formula  case  theory  remark  result
polar orthorhombic (Pca21) ZrO2 with Mg on 3.12% of the cation sites and Mo on 3.12% of the cation sites  stress-free, one quasi-random Zr30MgMoO64 cell, uniform polarization reversal through the tetragonal structure  r2SCAN+rVV10  -  volume per cation site (at the transition state) 33.96 Å³; calculated band gap (at the transition state) 2.45 eV
La/Ce co-doped Hf0.5Zr0.5O2 (6.25/3.12 cat.%, antipolar o-phase, Pbca) with 1.56% of its O sites vacant for charge balance  unstressed, disorder represented by a single Zr15Hf14La2CeO63 quasirandom cell  r2SCAN+rVV10  -  volume per cation site 34.24 Å³
wurtzite AlN with P on 8.33% of the anion sites  stress-free, Al48P4N44 cell, lowest unconstrained path found for polarization reversal in 48 formula units  r2SCAN+rVV10  -  volume per cation site (at the transition state) 22.38 Å³; c/a ratio (at the transition state) 1.610; calculated band gap (at the transition state) 3.54 eV
lithium and hafnium co-doped AlN, hexagonal BN-like polymorph with planarity enforced, 4.17% and 8.33% of cation sites respectively  unstressed, disorder represented by a single Al42Hf4Li2N48 quasirandom cell  r2SCAN+rVV10  -  volume per cation site 20.21 Å³; c/a ratio 1.255
polar orthorhombic (Pca21) ZrO2 with Nd on 6.25% of the cation sites and compensating vacancies on 1.56% of the O sites  +2% biaxially strained (111) film, disorder represented by a single Zr30Nd2O63 SQS, concerted polarization flip via Pbcm as the oxygens pass between cations from one side of their plane to the other  r2SCAN+rVV10  4f levels left out  volume per cation site (at the transition state) 34.68 Å³; calculated band gap (at the transition state) 3.84 eV
vacancy-compensated Sr-doped Hf0.5Zr0.5O2 in the antipolar Pbca structure, 6.25% Sr on cation sites, 3.12% V_O on O sites  epitaxially strained to the (001) plane of the polar phase at 0% biaxial strain, in its own lowest-energy orientation, single Hf15Zr15Sr2O62 SQS  r2SCAN+rVV10  -  volume per cation site 33.95 Å³; mean in-plane stress (positive if tensile) 1.5 GPa
Ti-doped polar orthorhombic Hf0.5Zr0.5O2 (Pca2₁) with Ti on 12.5% of cation sites  -2% biaxially strained (111) film, disorder represented by a single Hf14Zr14Ti4O64 SQS, concerted polarization flip via Pbcm as the oxygens pass between cations from one side of their plane to the other  r2SCAN+rVV10  -  volume per cation site (at the transition state) 31.65 Å³; calculated band gap (at the transition state) 3.49 eV
wurtzite AlN with Zn on 16.7% of the cation sites and Zr on 16.7% of the cation sites  (0001) film at +1% biaxial strain, one quasi-random Al32Zn8Zr8N48 cell, lowest unconstrained path found for polarization reversal in 48 formula units  r2SCAN+rVV10  -  volume per cation site (at the transition state) 22.95 Å³; c/a ratio (at the transition state) 1.540; calculated band gap (at the transition state) 1.96 eV
non-polar orthorhombic (Pbcn) Hf0.5Zr0.5O2 with Y on 6.25% of the cation sites and Ta on 6.25% of the cation sites  clamped to the polar phase's (001) plane at -2% biaxial strain, in its own lowest orientation, one quasi-random Hf14Zr14Y2Ta2O64 cell  r2SCAN+rVV10  -  volume per cation site 36.47 Å³; mean in-plane stress (positive if tensile) -2.7 GPa
Ce-doped polar orthorhombic Hf0.5Zr0.5O2 (Pca2₁) with Ce on 12.5% of cation sites  +2% biaxially strained (111) film, disorder represented by a single Hf14Zr14Ce4O64 SQS, concerted polarization flip via Pbcm as the oxygens pass between cations from one side of their plane to the other  r2SCAN+rVV10  -  volume per cation site (at the transition state) 34.65 Å³; calculated band gap (at the transition state) 2.15 eV
vacancy-compensated La-doped ZrO2 in the antipolar Pbca structure, 6.25% La on cation sites, 1.56% V_O on O sites  epitaxially strained to the (001) plane of the polar phase at 0% biaxial strain, in its own lowest-energy orientation, single Zr30La2O63 SQS  r2SCAN+rVV10  -  volume per cation site 34.47 Å³; mean in-plane stress (positive if tensile) 1.5 GPa
polar orthorhombic (Pca21) HfO2 with Y on 6.25% of the cation sites and compensating vacancies on 1.56% of the O sites  (111) thin film, in-plane biaxial strain -3%, one Hf30Y2O63 quasirandom supercell, homogeneous ferroelectric switching with the path passing through the tetragonal polymorph  r2SCAN+rVV10  -  volume per cation site (at the transition state) 32.86 Å³; calculated band gap (at the transition state) 4.19 eV
polar orthorhombic (Pca21) Hf0.75Zr0.25O2 with Gd on 12.5% of the cation sites and compensating vacancies on 3.12% of the O sites  unstressed, disorder represented by a single Hf21Zr7Gd4O62 quasirandom cell  r2SCAN+rVV10  -  volume per cation site 34.23 Å³; mean polar displacement of the anions from their fluorite sites 0.243 Å
polar orthorhombic (Pca21) HfO2 with Ca on 6.25% of the cation sites and Nb on 12.5% of the cation sites  stress-free, one quasi-random Hf26Nb4Ca2O64 cell  r2SCAN+rVV10  -  volume per cation site 33.22 Å³; mean polar displacement of the anions from their fluorite sites 0.272 Å
polar orthorhombic (Pca21) ZrO2 with Sr on 6.25% of the cation sites and compensating vacancies on 3.12% of the O sites  (111) film at 0% biaxial strain, one quasi-random Zr30Sr2O62 cell, uniform polarization reversal with oxygen crossing the cation planes, through Pbcm  r2SCAN+rVV10  -  volume per cation site (at the transition state) 34.02 Å³; calculated band gap (at the transition state) 3.79 eV
polar orthorhombic (Pca21) HfO2 with Be on 3.12% of the cation sites and compensating vacancies on 1.56% of the O sites  0% biaxially strained (111) film, disorder represented by a single Hf31BeO63 SQS, concerted polarization flip via Pbcm as the oxygens pass between cations from one side of their plane to the other  r2SCAN+rVV10  -  volume per cation site (at the transition state) 32.50 Å³; calculated band gap (at the transition state) 3.75 eV
Pca2₁ Hf0.5Zr0.5O2 with Y on 6.25% and P on 6.25% of the cation sites  zero stress, single Hf14Zr14Y2P2O64 SQS, lowest-energy unconstrained switching path found, 32 f.u. reversed  r2SCAN+rVV10  -  volume per cation site (at the transition state) 33.97 Å³; calculated band gap (at the transition state) 4.29 eV
antipolar orthorhombic (Pbca) ZrO2 with Al on 12.5% of the cation sites and compensating vacancies on 3.12% of the O sites, with the dopants filling adjacent cation planes in turn, normal to the polar phase's c axis  stress-free, Zr28Al4O62 cell  r2SCAN+rVV10  -  volume per cation site 32.75 Å³
rock salt ZnS with Mg on 50% of the cation sites  stress-free, one quasi-random Zn24Mg24S48 cell  r2SCAN+rVV10  -  volume per cation site 33.54 Å³
Mg and Zr co-doped wurtzite GaN (16.7% and 16.7% of cation sites, respectively)  (0001)-oriented film at +2% biaxial strain, single Ga32Mg8Zr8N48 special quasirandom structure, lowest unconstrained polarization-switching path found for 48 formula units  r2SCAN+rVV10  -  volume per cation site (at the transition state) 24.99 Å³; c/a ratio (at the transition state) 1.532; calculated band gap (at the transition state) 1.96 eV
polar orthorhombic (Pca21) ZrO2 with Ga on 6.25% of the cation sites and compensating vacancies on 1.56% of the O sites  (111)-oriented film at -1% epitaxial strain, biaxial, one Zr30Ga2O63 special quasirandom structure, uniform switching in which polar layers become spacers and vice versa  r2SCAN+rVV10  the polar phase is strongly distorted  volume per cation site (at the transition state) 33.79 Å³; calculated band gap (at the transition state) 4.04 eV
Pca2₁ ZrO2 with Al on 6.25% and Ta on 6.25% of the cation sites  (001)-oriented film at -2% epitaxial strain, biaxial, one Zr28Al2Ta2O64 special quasirandom structure, uniform switching in which polar layers become spacers and vice versa  r2SCAN+rVV10  -  volume per cation site (at the transition state) 32.53 Å³; calculated band gap (at the transition state) 4.15 eV
(Be, Hf)-codoped GaN in the rocksalt structure (4.17% and 4.17% of cation sites, respectively)  unstressed, disorder represented by a single Ga44Be2Hf2N48 quasirandom cell  r2SCAN+rVV10  -  volume per cation site 18.90 Å³
Pca2_1 HfO2:(Y,Gd) with 6.25% Y and 6.25% Gd on the cation sublattice and 3.12% charge-compensating V_O on the O sublattice  zero stress, single Hf28Y2Gd2O62 SQS, lowest-energy unconstrained switching path found, 32 f.u. reversed  r2SCAN+rVV10  4f levels left out  volume per cation site (at the transition state) 33.90 Å³; calculated band gap (at the transition state) 4.48 eV